Simulation summary

La5As4S (I4/mmm), (110) surface, 12.1 Å film
functional: r²SCAN+D4
vacuum work function: 3.03 eV

(11-20)-oriented Mo4 Nb1 Ru2 Ti1 surface (R-3m, no. 166), 11.0 Å film
functional: GGA-PBEsol
vacuum work function: 4.63 eV

TiTaMoCo (F-43m), (110) surface, 8.7 Å film
functional: N12
vacuum work function: 4.21 eV

(010)-oriented Ge6 Mo2 W1 surface (Immm, no. 71), 16.4 Å film
functional: HSE
vacuum work function: 4.47 eV

(101)-oriented Au4 Cu5 Ni1 surface (P4/mmm, no. 123), 11.0 Å film
functional: r²SCAN
vacuum work function: 4.82 eV

(110)-oriented Heusler HfNi2Sn surface, 4.4 Å film
functional: GGA-PBEsol
vacuum work function: 4.27 eV

(110)-oriented Mn2 Si1 W1 surface (Fm-3m, no. 225), 8.1 Å film
functional: WC
remark: doubtful
vacuum work function: 4.61 eV

(100)-oriented Cu1 Ni1 Si2 Zr1 surface (I-4m2, no. 119), 7.4 Å film
functional: HISS+SOC
vacuum work function: 4.46 eV

Pd6CuAl2 (Fmmm), (100) surface, 8.0 Å film
functional: BLYP
vacuum work function: 4.29 eV

NbCoP (Pnma), (010) surface, 3.6 Å film
functional: GGA-PBEsol
vacuum work function: 4.45 eV

(100)-oriented Ru1 Sc2 Zn4 surface (P4/nmm, no. 129), 16.7 Å film
functional: r²SCAN+SOC
vacuum work function: 4.07 eV

(110)-oriented In1 S1 Te1 surface (P21/c, no. 14), 8.4 Å film
functional: PBEsol+D3(BJ)
vacuum work function: 5.08 eV

(11-20)-oriented C2 Ga1 Ta4 Zn1 surface (P-6m2, no. 187), 7.7 Å film
functional: r²SCAN+SOC
vacuum work function: 3.82 eV

(11-20)-oriented Al1 Cu7 surface (R-3m, no. 166), 3.9 Å film
functional: GGA-PBEsol
vacuum work function: 4.56 eV

Ru2PtNiAl4 (P4/mmm), (110) surface, 4.3 Å film
functional: GGA-PBEsol
vacuum work function: 4.90 eV

PdNi2Au3Sn6 (P-3m1), (10-10) surface, 3.6 Å film
functional: r²SCAN
vacuum work function: 4.48 eV

(010)-oriented Al1 Co2 Ni1 Pt2 surface (C2/m, no. 12), 7.4 Å film
functional: MS-B86bl
vacuum work function: 4.75 eV

(001)-oriented In2 Sc1 Zn1 surface (Cmcm, no. 63), 5.0 Å film
functional: r²SCAN+rVV10
vacuum work function: 3.94 eV

Ir1 Ni1 Se4 (C2/m, no. 12), nanosheet, 1 layer
functional: r²SCAN+rVV10
vacuum work function: 5.44 eV

BaZrIr (P4/nmm), (100) surface, 14.0 Å film
functional: HSE
vacuum work function: 2.62 eV

(100)-oriented C4 Hf1 Zr5 surface (C2/m, no. 12), 20.8 Å film
functional: vdW-DF3-opt2
vacuum work function: 3.45 eV

Ti3Cu2O (P4132), (001) surface, 5.0 Å film
functional: BEEF-vdW
vacuum work function: 4.01 eV

(10-11)-oriented Si3 Yb5 surface (P63/mcm, no. 193), 4.8 Å film
functional: GGA-PBEsol
vacuum work function: 2.91 eV

(110)-oriented Ge4 Hf4 Ni1 surface (C2/m, no. 12), 10.4 Å film
functional: GGA-PBEsol
vacuum work function: 4.54 eV